Calculated properties

Q: What does HSE give for Mg2HfZr7Zn2 in I4mm (+2% uniaxial strain along [001])?
A: The calculated band gap is 0.00 eV.

Q: What does HSE give for Zn6HgS6Se in R3m?
A: The calculated band gap is 1.91 eV.